Compound & Case & Theory & Remark & Result \\
\hline
equilibrium [Cd(C$_{2}$H$_{7}$NO)(H$_{2}$O)$_{4}$]²⁺ + H$_{2}$O ⇌ [Cd(C$_{2}$H$_{7}$NO)(OH)(H$_{2}$O)$_{4}$]⁺ + H⁺ in aqueous solution & ligand, in any protonation state: ethanolamine & ωB97M-V/SMD//B3LYP-D4 with 12 explicit outer waters plus a DLPNO-CCSD(T) correction found without them & the same calculation in ωB97M-V/SMD missed its lab check; the method's mean absolute error on like measurements is 1.9 log units & pKa at 25 °C 10.8 \\
aqueous equilibrium [Sr(C2H6O7P2)(H2O)5] + 2 H2O ⇌ [Sr(C2H5O7P2)(H2O)7]⁻ + H⁺ & ligand, in any protonation state: 1-hydroxyethane-1,1-diphosphonate & PBE0-D3(BJ)/SMD//B3LYP-D4 with 12 explicit outer waters & the same calculation in ωB97M-V/SMD missed its lab check; the method's mean absolute error on like measurements is 2.2 log units & pKa at 25 °C 7.9 \\
the aqueous equilibrium [Au(C2O4)(H2O)]⁻ ⇌ [Au(C2O4)(OH)]²⁻ + H⁺ & ligand, in any protonation state: oxalate & DLPNO-CCSD(T)/CBS//B3LYP-D4 plus ωB97M-V/SMD solvation with no outer waters and a literature proton hydration energy & the same calculation in ωB97M-V/SMD missed its lab check; the method's mean absolute error on like measurements is 4.4 log units & pKa at 25 °C 6.2 \\
dissociation of [Bi(NH$_{2}$OH)(H$_{2}$O)$_{7}$]³⁺ into [Bi(NH$_{2}$OH)(OH)(H$_{2}$O)$_{6}$]²⁺ and H⁺ in water & ligand, in any protonation state: hydroxylamine & ωB97M-V/SMD//B3LYP-D4 with no outer waters and a literature proton hydration energy & this method missed its lab check; the method's mean absolute error on like measurements is 4.1 log units & pKa at 25 °C -0.2; standard Gibbs energy of reaction at 25 °C -1.0 kJ/mol \\
aqueous reaction [Sc(C$_{3}$H$_{2}$O$_{4}$)(H$_{2}$O)$_{4}$]+ + H$_{2}$O ⇄ [Sc(C$_{3}$H$_{2}$O$_{4}$)(OH)(H$_{2}$O)$_{4}$] + H+ & ligand, in any protonation state: malonate & DLPNO-CCSD(T)/CBS//B3LYP-D4 plus ωB97M-V/SMD solvation with no outer waters and a literature proton hydration energy & the same calculation in ωB97M-V/SMD missed its lab check; the method's mean absolute error on like measurements is 4.4 log units & pKa at 25 °C 7.5 \\
acid dissociation [Ag(C$_{5}$H$_{7}$O$_{2}$)(H$_{2}$O)] ⇌ [Ag(C$_{5}$H$_{7}$O$_{2}$)(OH)]⁻ + H⁺ in water & ligand, in any protonation state: acetylacetonate & PBE0-D3(BJ)/SMD//B3LYP-D4 with no outer waters and a literature proton hydration energy & the same calculation in ωB97M-V/SMD missed its lab check; the method's mean absolute error on like measurements is 4.1 log units & pKa at 25 °C 13.1 \\
the aqueous equilibrium [Pd(C2H4NO2)(H2O)2]⁺ ⇌ [Pd(C2H4NO2)(OH)(H2O)] + H⁺ & ligand, in any protonation state: glycinate & ωB97M-V/SMD//B3LYP-D4 with 12 explicit outer waters & this method missed its lab check; the method's mean absolute error on like measurements is 1.6 log units & pKa at 25 °C 6.2; standard Gibbs energy of reaction at 25 °C 35.6 kJ/mol \\
dissociation of [Ce(C$_{2}$H$_{7}$O$_{7}$P$_{2}$)(H$_{2}$O)$_{7}$]³⁺ into [Ce(C$_{2}$H$_{6}$O$_{7}$P$_{2}$)(H$_{2}$O)$_{7}$]²⁺ and H⁺ in water & ligand, in any protonation state: 1-hydroxyethane-1,1-diphosphonate & r2SCAN-D4/SMD//B3LYP-D4 with 12 explicit outer waters & the same calculation in ωB97M-V/SMD missed its lab check; the method's mean absolute error on like measurements is 2.6 log units & pKa at 25 °C -5.8 \\
the aqueous equilibrium [Ce(C6H5O7)(H2O)6] ⇌ [Ce(C6H5O7)(OH)(H2O)4]⁻ + H2O + H⁺ & ligand, in any protonation state: citrate & PBE0-D3(BJ)/SMD//B3LYP-D4 with 12 explicit outer waters & the same calculation in ωB97M-V/SMD missed its lab check; the method's mean absolute error on like measurements is 2.2 log units & pKa at 25 °C 6.7 \\
the aqueous equilibrium [Au(C2H5NO2)(OH)(H2O)2]²⁺ ⇌ [Au(C2H4NO2)(OH)(H2O)]⁺ + H2O + H⁺ & ligand, in any protonation state: glycinate & ωB97M-V/SMD//B3LYP-D4 with 12 explicit outer waters & this method missed its lab check; the method's mean absolute error on like measurements is 1.6 log units; a structure keeps a stray imaginary mode & pKa at 25 °C -4.2; standard Gibbs energy of reaction at 25 °C -24.2 kJ/mol \\
the aqueous equilibrium [VO(NH3)(H2O)4]²⁺ ⇌ [VO(NH3)(OH)(H2O)3]⁺ + H⁺ & - & r2SCAN-D4/SMD//B3LYP-D4 with no outer waters and a literature proton hydration energy & the same calculation in ωB97M-V/SMD missed its lab check; the method's mean absolute error on like measurements is 4.0 log units & pKa at 25 °C -0.8 \\
acid dissociation [AsO$_{2}$(H$_{3}$SiO$_{4}$)(OH)]⁻ ⇌ [AsO$_{3}$(H$_{3}$SiO$_{4}$)]²⁻ + H⁺ in aqueous solution & ligand, in any protonation state: silicate & r2SCAN-D4/SMD//B3LYP-D4 with no outer waters and a literature proton hydration energy & the same calculation in ωB97M-V/SMD missed its lab check; the method's mean absolute error on like measurements is 4.0 log units & pKa at 25 °C 11.9 \\